Formula & Symmetry & Functional & Density of states within about 0.2 eV of the Fermi level [states/eV per atom] \\
\hline
Th$_{2}$Sn & I4/mcm, tetragonal & r2SCAN+SOC & 0.699 \\